Computed values

Task: estimate the r2SCAN result for the (0 0 1) facet of Ca2MgRh4Ge3 (P-4m2) (terminated by half a layer of Ca over Rh).
Answer: work function 3.18 eV

Q: What does r2SCAN give for a dilute Al solute in delta-tungsten mononitride (P-6m2) (remark: it replaces W)?
A: The heat of solution at saturation is 0.33 eV and the change of volume is -2.8 Å³ per solute atom.

Q: What does HSE06 give for the Zn–Ga complex (Zn_Ga–Ga_As) in zinc blende gallium(III) arsenide?
A: The binding energy (positive if they attract) (Ga_As(+1) + Zn_Ga(-1) + h⁺ → Ga_As–Zn_Ga(+1)) is 0.82 eV, the binding energy (positive if they attract) (Ga_As(+1) + Zn_Ga(-1) → Ga_As–Zn_Ga(0)) is 0.74 eV, the binding energy (positive if they attract) (Ga_As(0) + Zn_Ga(-1) → Ga_As–Zn_Ga(-1)) is 0.62 eV and the binding energy (positive if they attract) (Ga_As(-1) + Zn_Ga(-1) → Ga_As–Zn_Ga(-2)) is -0.22 eV.

Task: estimate the r²SCAN+rVV10 result for the (1 1 1) facet of SrSbSe2F (P4/nmm) (terminated by half a layer of F over SbSe).
Answer: tensile surface stress averaged over directions -0.5 N/m

Task: estimate the r2SCAN result for the (10-11) facet of Na2O2 (disodium peroxide) (P-62m) (terminated by half a layer of Na over Na and O).
Answer: surface energy 0.72 J/m2

Q: What does r²SCAN+U give for a random alloy of LuV0.25Mn0.75O3 (Pnma)?
A: The mean sizes of spin moments in atomic spheres (Mn) is 3.37 μB and the mean sizes of spin moments in atomic spheres (V) is 1.46 μB.

Q: What does r²SCAN with HSE06 band edges give for Cu on Li's site in LiH (Fm-3m)?
A: The unpaired electrons (charge +3) is 1, the unpaired electrons (charge +2) is 0.00, the unpaired electrons (charge +1) is 1 and the unpaired electrons (charge 0) is 0.00.

Task: estimate the r²SCAN with HSE06 band edges result for Sr-site La (La_Sr) in Sr2GaTaO6 (strontium gallium tantalate) (I4/m) (remark: further charges may be stable).
Answer: transition level above valence band (+1/0) 4.87 eV and transition level below conduction band (+1/0) 0.79 eV